Simulation summary

vdW-DF2 gives BaPd(IO3)4 [P1, triclinic] a unit cell dimension a of 5.957 Å, a cell length b of 7.567 Å, a cell parameter along the c axis of 8.385 Å, an angle between the b and c axes of 105.43 °, a unit-cell angle β of 95.31 ° and a unit-cell parameter γ of 112.15 °.
DFT (PBE) predicts that trigonal SbI3 has a unit cell dimension a of 7.675 Å and a cell parameter along the c axis of 23.178 Å. As measured, it has a = 7.5, c = 20.93 Å (DO5).
HSE06+D3 gives CaF2 [Fm-3m] a static ε_r of 7.1. As measured, CaF2 (Fm-3m) has a static permittivity of 6.76 (at 100 kHz).
r2SCAN meta-GGA predicts that Eu9MgB20O41S2 [P63/m] has a unit cell dimension a of 8.271 Å and a cell parameter along the c axis of 25.019 Å.
RPBE gives PbO [P4/nmm, tetragonal] (remark: it relaxed far from the starting structure) a high-frequency relative permittivity of 3.63.
r²SCAN-L gives β-Ga2Se3 [Cc, monoclinic] a formation energy of -0.66 eV/atom. When Ga2Se3 (cubic, F-43m) is measured, the formation enthalpy is -408.8 kJ/mol, or -0.8474 eV/atom (298 K).
r2SCAN meta-GGA predicts that fluorite-type SrCl2 [Fm-3m, cubic] has a formation energy of -2.85 eV/atom. Experiment gives it a formation enthalpy of -828.4 kJ/mol (298 K).
MACE-MPA-0 (a learned potential that was trained on PBE), at its own relaxed structure and not DFT's gives Be2C [Fm-3m, cubic] a formation energy of -0.24 eV/atom. In experiments on Be2C (Fm-3m), the formation enthalpy is -28 kcal/mol (298 K).